HSE06 on r2SCAN geometries run on a-In–Ga–Zn–O with cation ratio In:Ga:Zn = 5:1:6, In atom (neighbours O at 2.06, 2.07, 2.13, 2.24 and 2.26 Å; nearest metal Zn at 3.00 Å; 4.82 Å from the defect) at an O vacancy (charge +1; the missing O was bonded to 2 In and 2 Zn; nearest metals In at 2.0 Å, Zn at 2.0 Å, In at 2.5 Å, Zn at 2.7 Å and Zn at 3.1 Å) (remark: not checked against measurements; a learned potential made the glass; it may ionize in a larger cell; this method's Ga and In couplings were 30 to 70% too small in two measured radicals; the isotropic part lacks core polarization; this form is never the stable one in HSE06) finished: ¹¹⁵In isotropic hyperfine coupling constant = 175 MHz, smallest-magnitude eigenvalue of the In-115 hyperfine matrix = 172 MHz, middle eigenvalue of the In-115 hyperfine matrix (ordered by magnitude) = 173 MHz, ¹¹⁵In hyperfine interaction along the principal axis of strongest coupling = 180 MHz
r2SCAN run on low-density amorphous InGaZnO4 (4.75 g/cm³), In atom (neighbours O at 2.09, 2.16, 2.18, 2.22, 2.24 and 2.35 Å; nearest metal Zn at 3.05 Å; 4.38 Å from the defect) at an O vacancy (charge +1; the missing O was bonded to 3 In; nearest metals In at 2.0 Å, In at 2.3 Å, In at 2.4 Å, Ga at 3.3 Å and Ga at 3.7 Å) (remark: not checked against measurements; a learned potential made the glass; this method's Ga and In couplings were 30 to 70% too small in two measured radicals; the isotropic part lacks core polarization; this form is never the stable one in HSE06) finished: ¹¹⁵In isotropic hyperfine coupling constant = 37.0 MHz, smallest-magnitude eigenvalue of the In-115 hyperfine matrix = 36.2 MHz, middle eigenvalue of the In-115 hyperfine matrix (ordered by magnitude) = 36.9 MHz, ¹¹⁵In hyperfine interaction along the principal axis of strongest coupling = 37.8 MHz
HSE06 on r2SCAN geometries run on amorphous InZnO_x (In/Zn = 5/1), In atom (neighbours O at 2.13, 2.14, 2.17, 2.22, 2.26 and 2.27 Å; nearest metal In at 3.14 Å; 3.04 Å from the defect) at interstitial H (charge 0; as H on metal; nearest metals Zn at 1.9 Å, Zn at 2.8 Å, Zn at 3.0 Å, In at 3.0 Å and In at 3.1 Å) (remark: a learned potential made the glass; this method's Ga and In couplings were 30 to 70% too small in two measured radicals; the isotropic part lacks core polarization; this form is never the stable one in HSE06) finished: ¹¹⁵In isotropic hyperfine coupling constant = -41.4 MHz, smallest-magnitude eigenvalue of the In-115 hyperfine matrix = -40.7 MHz, middle eigenvalue of the In-115 hyperfine matrix (ordered by magnitude) = -41.3 MHz, ¹¹⁵In hyperfine interaction along the principal axis of strongest coupling = -42.3 MHz
LAK on r2SCAN geometries run on amorphous In-Ga-Zn oxide (In:Ga:Zn = 3:1:2), In atom (neighbours O at 2.09, 2.12, 2.15, 2.16 and 2.16 Å; nearest metal In at 3.17 Å; 5.38 Å from the defect) at an O vacancy (charge +1; the missing O was bonded to 1 In, 2 Ga and 1 Zn; nearest metals In at 1.8 Å, Ga at 2.1 Å, Zn at 2.1 Å, Ga at 2.2 Å and In at 3.8 Å) (remark: not checked against measurements; a learned potential made the glass; it may ionize in a larger cell; the isotropic part lacks core polarization; this form is never the stable one in HSE06) finished: ¹¹⁵In isotropic hyperfine coupling constant = 96.0 MHz, smallest-magnitude eigenvalue of the In-115 hyperfine matrix = 95.0 MHz, middle eigenvalue of the In-115 hyperfine matrix (ordered by magnitude) = 95.0 MHz, ¹¹⁵In hyperfine interaction along the principal axis of strongest coupling = 99.0 MHz
LAK on r2SCAN geometries run on amorphous InZnO_x (In/Zn = 1/1), In atom (neighbours O at 2.09, 2.12, 2.16, 2.22 and 2.58 Å; nearest metal Zn at 3.00 Å; 2.09 Å from the defect) with the most spin in its sphere at an O vacancy (charge +1; the missing O was bonded to 3 In and 1 Zn; nearest metals Zn at 1.8 Å, In at 2.1 Å, In at 2.1 Å, In at 2.9 Å and In at 3.1 Å) (remark: not checked against measurements; a learned potential made the glass; it may ionize in a larger cell; the isotropic part lacks core polarization; this form is never the stable one in HSE06) finished: ¹¹⁵In isotropic hyperfine coupling constant = 1429 MHz, smallest-magnitude eigenvalue of the In-115 hyperfine matrix = 1374 MHz, middle eigenvalue of the In-115 hyperfine matrix (ordered by magnitude) = 1379 MHz, ¹¹⁵In hyperfine interaction along the principal axis of strongest coupling = 1535 MHz
r2SCAN run on a-In–Ga–Zn–O with cation ratio In:Ga:Zn = 2:3:1, In atom (neighbours O at 2.07, 2.08, 2.18, 2.27 and 2.29 Å; nearest metal In at 3.12 Å; 4.51 Å from the defect) at an O vacancy (charge +1; the missing O was bonded to 3 In; nearest metals In at 2.0 Å, In at 2.1 Å, In at 2.5 Å, Zn at 3.4 Å and Ga at 3.5 Å) (remark: not checked against measurements; a learned potential made the glass; this method's Ga and In couplings were 30 to 70% too small in two measured radicals; the isotropic part lacks core polarization; this form is never the stable one in HSE06) finished: ¹¹⁵In isotropic hyperfine coupling constant = 164 MHz, smallest-magnitude eigenvalue of the In-115 hyperfine matrix = 162 MHz, middle eigenvalue of the In-115 hyperfine matrix (ordered by magnitude) = 163 MHz, ¹¹⁵In hyperfine interaction along the principal axis of strongest coupling = 167 MHz
r2SCAN run on a-In–Ga–Zn–O with cation ratio In:Ga:Zn = 3:2:1, In atom (neighbours O at 2.14, 2.15, 2.15, 2.19, 2.25 and 2.27 Å; nearest metal Zn at 2.97 Å; 2.95 Å from the defect) at interstitial H (charge 0; as H on metal; nearest metals Zn at 1.7 Å, Ga at 2.5 Å, In at 2.8 Å, Ga at 2.9 Å and In at 2.9 Å) (remark: a learned potential made the glass; this method's Ga and In couplings were 30 to 70% too small in two measured radicals; the isotropic part lacks core polarization; this form is never the stable one in HSE06) finished: ¹¹⁵In isotropic hyperfine coupling constant = -50.3 MHz, smallest-magnitude eigenvalue of the In-115 hyperfine matrix = -49.5 MHz, middle eigenvalue of the In-115 hyperfine matrix (ordered by magnitude) = -49.7 MHz, ¹¹⁵In hyperfine interaction along the principal axis of strongest coupling = -51.8 MHz
HSE06 on r2SCAN geometries run on a-In–Ga–Zn–O with cation ratio In:Ga:Zn = 4:2:3, In atom (neighbours O at 2.02, 2.06, 2.07 and 2.19 Å; nearest metal In at 3.14 Å; 4.83 Å from the defect) at an O vacancy (charge +1; the missing O was bonded to 1 In, 1 Ga and 1 Zn; nearest metals In at 1.5 Å, Zn at 2.1 Å, Zn at 2.8 Å, Ga at 3.2 Å and Ga at 3.4 Å) (remark: not checked against measurements; a learned potential made the glass; this method's Ga and In couplings were 30 to 70% too small in two measured radicals; the isotropic part lacks core polarization; this form is never the stable one in HSE06) finished: ¹¹⁵In isotropic hyperfine coupling constant = 113 MHz, smallest-magnitude eigenvalue of the In-115 hyperfine matrix = 108 MHz, middle eigenvalue of the In-115 hyperfine matrix (ordered by magnitude) = 109 MHz, ¹¹⁵In hyperfine interaction along the principal axis of strongest coupling = 121 MHz
r2SCAN run on amorphous In-Ga-Zn oxide (In:Ga:Zn = 1:3:6), In atom (neighbours O at 2.03, 2.18, 2.18, 2.22 and 2.38 Å; nearest metal Zn at 2.97 Å; 2.14 Å from the defect) at an O vacancy (charge +1; the missing O was bonded to 1 In, 1 Ga and 1 Zn; nearest metals Ga at 2.1 Å, In at 2.1 Å, Zn at 2.5 Å, Zn at 3.2 Å and Ga at 3.4 Å) (remark: not checked against measurements; a learned potential made the glass; this method's Ga and In couplings were 30 to 70% too small in two measured radicals; the isotropic part lacks core polarization; this form is never the stable one in HSE06) finished: ¹¹⁵In isotropic hyperfine coupling constant = 542 MHz, smallest-magnitude eigenvalue of the In-115 hyperfine matrix = 528 MHz, middle eigenvalue of the In-115 hyperfine matrix (ordered by magnitude) = 528 MHz, ¹¹⁵In hyperfine interaction along the principal axis of strongest coupling = 570 MHz
r2SCAN run on amorphous In-Zn oxide (In:Zn = 2:1), In atom (neighbours O at 2.08, 2.08, 2.16 and 2.29 Å; H at 1.81 Å; nearest metal In at 2.99 Å; 1.81 Å from the defect) at an O vacancy holding one H (charge 0; as H on metal; the missing O was bonded to 3 In; nearest metals In at 1.7 Å, Zn at 2.4 Å, In at 2.5 Å, Zn at 2.5 Å and Zn at 3.2 Å) (remark: not checked against measurements; a learned potential made the glass; the structure isn't a minimum in HSE06; it may ionize in a larger cell; this method's Ga and In couplings were 30 to 70% too small in two measured radicals; the isotropic part lacks core polarization; this form is never the stable one in HSE06) finished: ¹¹⁵In isotropic hyperfine coupling constant = -143 MHz, smallest-magnitude eigenvalue of the In-115 hyperfine matrix = -124 MHz, middle eigenvalue of the In-115 hyperfine matrix (ordered by magnitude) = -150 MHz, ¹¹⁵In hyperfine interaction along the principal axis of strongest coupling = -156 MHz